Computed values

Crystal & Space group & Functional & Density of states within about 0.4 eV of the Fermi level [states/eV per atom] \\
\hline
Ta$_2$W$_3$Mo$_2$ & C2/m & r2SCAN+SOC & 0.433 \\